First-principles data

Task: estimate the HSEsol result for half-Heusler ErPdBi (remark: 4f levels left out).
Answer: calculated band gap 0.3 eV